Calculated properties

Ga₄TiHf in I4̄m2, No. 119
functional: r²SCAN
shear modulus G: 74 GPa
elastic modulus (E): 183 GPa

Ni3ZnGaAl in Amm2
functional: r²SCAN
shear modulus G: 53 GPa
elastic modulus (E): 144 GPa

PtCuKS₃ in P3̄1m, No. 162
functional: r²SCAN
shear modulus G: 30 GPa
elastic modulus (E): 78 GPa

Sr₄GeS₂ in I4₁/amd, No. 141
functional: r²SCAN
shear modulus G: 22 GPa
elastic modulus (E): 55 GPa

C14 Fe₂Sc
functional: r²SCAN
shear modulus G: 55 GPa
elastic modulus (E): 142 GPa

InCdNaI₃Br in Pnma, No. 62
functional: r²SCAN
shear modulus G: 8 GPa
elastic modulus (E): 20 GPa

Dy₄O₅S in P3̄m1, No. 164
functional: r²SCAN
shear modulus G: 62 GPa
elastic modulus (E): 164 GPa

Mn₃O₈Te₂ in C2/c, No. 15
functional: r2SCAN+U+rVV10
shear modulus G: 25 GPa
elastic modulus (E): 65 GPa

Al₇InSb₈ in Pmn2₁, No. 31
functional: r2SCAN+rVV10
shear modulus G: 31 GPa
elastic modulus (E): 78 GPa

V₉S₁₆ in C2/m, No. 12
functional: r²SCAN
shear modulus G: 17 GPa
elastic modulus (E): 42 GPa

FeMnCo₂S₄ in I4̄, No. 82
functional: r²SCAN
shear modulus G: 26 GPa
elastic modulus (E): 68 GPa

PtSc in P6₃/mmc, No. 194
functional: r²SCAN
shear modulus G: 39 GPa
elastic modulus (E): 107 GPa

Hf₃Sc₂ in Cmcm, No. 63
functional: r²SCAN
shear modulus G: 51 GPa
elastic modulus (E): 127 GPa

Nd2Ni12As7 in P-6
functional: r²SCAN
shear modulus G: 51 GPa
elastic modulus (E): 138 GPa

Hf3N2Te in P63/mmc
functional: r²SCAN
shear modulus G: 103 GPa
elastic modulus (E): 261 GPa

ZrVNi4 in F-43m
functional: r²SCAN
shear modulus G: 96 GPa
elastic modulus (E): 246 GPa